Task: estimate the DFT-PBE result for SnSi3O8 in Fmm2.
Answer: mass per unit volume 2.231 g/cm3, mean NN distance 1.650 Å, length of lattice vector a 5.474 Å, b 13.10 Å, unit-cell parameter c 13.74 Å and ⟨dNN⟩ (Sn site, 4-fold coordination) 1.918 Å